Simulation summary

F6 Sc1 Tl1 [R3̄] / optB86b-vdW / formation enthalpy: -2.95 eV atom⁻¹